Computed values

Within r2SCAN+U, CdMoF6 (R-3) is found to have a magnetic moment of 0.2 μB per atom. HfNb3Mn8 (Cm) was studied in DFT-r2SCAN, where its magnetic moment equals 0.0 μB per atom. Within DFT-r2SCAN, SrCa2Ag (Pnma) is found to have a magnetic moment of 0.1 μB per atom. Cu3(AsF6)F6 (Im-3m) was studied in DFT-r2SCAN, where its magnetic moment equals 0.0 μB per atom. Cu3MnSe4 (I-42m) was studied in DFT-r2SCAN, where its magnetic moment equals 0.3 μB per atom. Cr4ZnC2As (P-6m2) was studied in DFT-r2SCAN, where its magnetic moment equals 0.0 μB per atom. Within DFT-r2SCAN, MgZrTi (Cmcm) is found to have a magnetic moment of 0.0 μB per atom. Within DFT-r2SCAN, Ta3Fe20B6 (Fm-3m) is found to have a magnetic moment of 1.5 μB per atom. Within DFT-r2SCAN, K2Ni2US4 (C2/m) is found to have a magnetic moment of 0.0 μB per atom. Within DFT-r2SCAN, NiRh3Pt4 (C2/m) is found to have a magnetic moment of 0.4 μB per atom. Within DFT-r2SCAN, Ti4TaNb2 (P-1) is found to have a magnetic moment of 0.0 μB per atom. MgCrB14 (Imma) was studied in DFT-r2SCAN, where its magnetic moment equals 0.0 μB per atom.